DFT results

HSE06 run on Mg-Ge co-doped wurtzite AlN with 25% Mg and 25% Ge on the cation sites, 0 GPa, Al24Mg12Ge12N48 quasirandom supercell, single configuration finished: longitudinal sound velocity v33^D = 9.44 km/s
r²SCAN+rVV10 run on borophosphosilicate glass (Si28B6P4O75, B:P:Si = 3:2:14), one Ne atom, at one cell's bottleneck, in a ring of 5 Si, 3 B, 1 P and 9 O atoms, centred 1.92 Å from the nearest atom of the undisturbed glass, closest contact Ne to B 2.30 Å, at the transition state (remark: the glass is a bond-switching model; the top is approximate, as no saddle converged) finished: ω_harm of the guest (highest mode, fixed host) = 290 cm-1, 2nd highest harmonic vibrational wavenumber of the guest in the rigid glass = 190 cm-1
B3LYP-D4/C-PCM run on second intermediate (Int2) for HF2⁻ attack on Ga(OH)2(H2O)-AsH2 (a cluster representing GaAs) leading to Ga–As bond rupture in water, 3 further explicit waters, etchant at 1 mol/L, a path on which the metal first binds the new group; at this point: with the bond whole and a new group other than water on the metal finished: internuclear distance of the scissile Ga–As bond to the leaving group = 2.490 Å, internuclear separation R(Ga–F) of the new bond = 1.834 Å, new bond–leaving group bond angle = 105 degrees
RPBE//r²SCAN+rVV10 run on copper (110) surface, bare before adsorption, with 8.4 × 10¹⁴ Br atoms/cm² adsorbed, removal of one surface atom as Cu(g), in-plane supercell area: 0.72 nm2 (remark: not checked against measurements; an upper bound) finished: removal energy at the easiest site found, with any ligands taken from the surface = 2.98 eV
PBE0-D3(BJ)//ωB97X-D3(BJ) run on gaseous Mo(NtBu)Cl2, name: (tert-butylimido)dichloromolybdenum (remark: not checked against measurements) finished: VIE = 8.15 eV, AIE = 7.83 eV, electron affinity (vertical) = 1.28 eV
ωB97M-V//r²SCAN+rVV10 run on amorphous Si3N4 with 4.3 NH2 and 4.3 NH per nm², etch step (*N)3SiF + H2O(g) → (*N)2SiF(OH) + *NH (H2O breaking the Si-N back bond), starting geometry around one Si atom: Si-F bond of 1.59 Å, Si-N bonds of 1.73, 1.76 and 1.78 Å, in a cell of 1.16 nm² (remark: not checked against measurements; its edge-sharing tetrahedra may be unusually reactive; one patch of a glass that a learned potential made; one site of one small amorphous model; the surface is metastable, as it has a lower form) finished: E(product) − E(separated reactants) = -1.61 eV
r²SCAN+rVV10//rev-vdW-DF2 run on reaction Ru(chd)(CO)3(g) + SiCl4(g) + H2(g) → RuSi(s) + C6H6(g) + 3 CO(g) + 4 HCl(g), chd: 1,3-cyclohexadiene (remark: this method missed its lab check, putting depositions too far uphill) finished: electronic contribution to the reaction energy = 4.71 eV, free energy change of the reaction at 200 °C, 1 bar of each gas = 0.87 eV, free energy change of the reaction at 300 °C, 1 bar of each gas = 0.16 eV, free energy change of the reaction at 400 °C, 1 bar of each gas = -0.56 eV
PBEsol run on Ca adatom on the terminating Al layer of the I4/mmm Al4Ca(101) slab, ideal surface with the energetically preferred termination (remark: not checked against measurements; this ideal face wouldn't be stable in equilibrium) finished: E_f,eff (300 °C, stoichiometric bulk reference) = -0.30 eV
PBEsol run on Ge(100)-(2×1), with one OH and one H on each dimer, and every OH on the same side of the row, band of the O-H stretch of OH bonded to Ge (the higher in wavenumber of 2 such; one mode per cell) at the reacting site after the step O-H* + HfCl4 → O-HfCl3* + HCl, 1.3 nm² cell (remark: the product may have lower forms) finished: average interatomic distance in the bonds that stretch = 0.975 Å
ωB97M-V/SMD//B3LYP-D4 with 12 explicit outer waters run on [YCl(H2O)7]2+ (solvent: water), triangular dodecahedron, spin multiplicity 1 (remark: a species may have a lower form) finished: Σq_IAO(outer H2O) = 0.60 e
r²SCAN+rVV10 run on SiHMe3 adsorbed on bare MgO(100), coverage 0.71 per nm², intact finished: surface preparation energy (distortion to the adsorption geometry) = 0.01 eV, adsorbate distortion energy = 0.04 eV, interaction energy between the distorted adsorbate and distorted surface = -0.53 eV, nonlocal vdW term of the adsorption energy = -0.27 eV
transition-state theory on r²SCAN-D4//PBE0-D3(BJ) run on gas-phase reaction HfCp(NMe2)3 + HF → HfCpF(NMe2)2 + HNMe2 (remark: not checked against measurements; the reactants first form a complex; the barrier from the reactants' complex may be much higher) finished: log10 of the pseudo-first-order rate coefficient (s⁻¹) at 300 °C under 100 Pa of the co-reactant = 6.9, log10 of the pseudo-first-order rate coefficient (s⁻¹) at 400 °C under 100 Pa of the co-reactant = 6.1
r2SCAN run on the 180° domain wall on (010) in polar orthorhombic (Pca21) HfO2, with the tetragonal pattern reversed and the polar layers shifted by half a cell, at -2% biaxial strain across the polar axis (remark: not checked against measurements) finished: σDW = 375.5 mJ/m², barrier for the whole wall to move one step, with oxygen staying in its cation tetrahedron = 396.0 mJ/m², polarisation jump ΔP across the wall, oxygen not leaving its cation tetrahedron = 117.5 μC/cm2
r²SCAN+rVV10 run on a-SiO2 (normal density, bond-switching model), one N2 molecule, guest stationary in the most stable position of one cell, its centre 3.24 Å from the nearest atom of the empty glass, nearest guest–host pair N–O at 3.15 Å (remark: the glass is a bond-switching model) finished: sum of the net Bader charges of the molecule's atoms = -0.01 e, separation of the bonded atoms in the molecule = 1.112 Å, max. glass-atom displacement = 0.02 Å, energy cost of deforming the glass = 0.00 eV
ωB97M-V//ωB97X-D3(BJ) run on gaseous Ru(CO)3, name: tricarbonylruthenium finished: change in cation energy upon geometry optimization from the neutral structure = -0.78 eV, anion relaxation energy (E_relaxed − E_neutral geometry) = -0.21 eV
HSE06-D3(BJ)//r²SCAN+rVV10 run on Si(111):H with one H per top Si, etch step (*Si)SiBr3 + Br(g) → *Si• + SiBr4(g) (Br• breaking the last Si-Si back bond), in-plane supercell area: 1.15 nm2 (remark: not checked against measurements; its electronic state is in doubt) finished: ΔE_des of the gaseous product = 0.61 eV
rev-vdW-DF2 run on SiCl2F* on NiSi(010) (Ni/Si termination, cell with b < a < c) finished: total net Bader charge summed over the adsorbate atoms = -0.42 e, work function shift on adsorption at 1 adsorbate per 1.16 nm² = 0.17 eV, highest harmonic wavenumber of the adsorbate = 849 cm-1
r²SCAN + T-matrix and Boltzmann transport run on aluminum antimonide (AlSb) [F-43m, #216], Zn incorporated on the Al sublattice, q = -1, defect density 1×10²⁰ cm⁻³, without phonon-carrier scattering (remark: this method missed its lab check on dopants that give free carriers; the defect's scattering is probably a little low) finished: lattice contribution to thermal conductivity at 300 K including boundary scattering with Lb = 20 nm = 5.22 W/m-K, lattice contribution to thermal conductivity at 300 K including boundary scattering with Lb = 100 nm = 12.6 W/m-K, lattice contribution to thermal conductivity at 300 K including boundary scattering with Lb = 1000 nm = 26.1 W/m-K
scalar-relativistic Hartree-Fock run on neutral Zr atom interacting with a neutral Ba atom in vacuum, lowest state found, impact parameter b = 0, vs. Ecm (remark: not checked against measurements) finished: distance of closest approach at 1000 eV = 0.712 Å, distance of closest approach at 3000 eV = 0.508 Å
rev-vdW-DF2 run on scission of surface-bound CH3C(C)C(C)CH into surface-bound CH3CC and CHCC on Ru(10-11) (remark: not checked against measurements) finished: ΔE of reaction with adsorbates at infinite separation = -0.35 eV
harmonic transition-state theory on RPBE//rev-vdW-DF2 run on CH3CH2CH* → CH3CH2C* + H* on the Al-terminated Al3Ti(110) surface finished: log₁₀ of the forward rate constant kf (s⁻¹) at 200 °C = 8.0, log₁₀ of the forward rate constant kf (s⁻¹) at 300 °C = 8.9, log₁₀ of the forward rate constant kf (s⁻¹) at 400 °C = 9.6, log10 of the reverse rate coefficient in s⁻¹ per surface site at 300 °C, for unit coverages of the reacting species = 11.1
ωB97M-V/SMD//B3LYP-D4 run on the aqueous cleavage of the B-N bond of B(OH)2-NHSiH3 (a cluster model of SiBN) by acid hydrolysis with H3O⁺, 3 further explicit waters, etchant at 1 mol/L, an alternative to the lowest path found, associative path (remark: this method missed its lab check) finished: overall free-energy barrier ΔG‡ (25 °C, largest climb from the reactants or any earlier minimum) = 48.4 kJ mol⁻¹
r2SCAN run on NaCl [Fm-3m], (211) surface, 16.0 Å slab, relaxed in the 1×1 cell, cut between atomic planes 1.14 Å apart, with Na and Cl outermost on both sides, for the outermost Cl atom finished: outward displacement from the ideal bulk position = 0.76 Å, in-plane displacement from the bulk position = 2.26 Å, Bader effective charge Q = -0.87 e, closest Cl-Na contact = 2.604 Å
transition-state theory on optB88-vdW//r²SCAN+rVV10 run on bare TiN(100), reaction [C2H5O]* + Mo(NtBu)2(NMe2)2 → NMe2* + [C2H5O]Mo(NtBu)2(NMe2) (Mo(NtBu)2(NMe2)2 = bis(tert-butylimido)bis(dimethylamido)molybdenum) at a full inhibitor layer of ethanol (bound by EtOH → C2H5O* + ½ H2; 6.7 per nm²), 1.78 nm² cell, gas at 10 Pa (remark: not checked against measurements; from a constrained structure, not a true saddle; the final products' energy is unknown; with estimated vibrations) finished: log10(r_net / s⁻¹) per site at 150 °C, competing reactions neglected = -56.6, log10(r_net / s⁻¹) per site at 250 °C, competing reactions neglected = -47.2, log10(r_net / s⁻¹) per site at 350 °C, competing reactions neglected = -40.8